Computed values

* CsK2Cu3Sb2 in R-3m, neutral K-on-Cs antisite, 32-atom cell: r²SCAN mean outward shift of the defect site's first shell of neighbours -0.061 Å, largest shift of a host atom 0.190 Å
* CaF<sub>6</sub>Sn in No. 225: HSE12s computed band gap 8.65 eV
* Cs3H2F in I4/mmm, (110) surface, 12.2 Å film: r²SCAN ionization energy 3.21 eV
* HfNbCSn, (10-10) film, about 8 Å thick: PBEsol work function 3.83 eV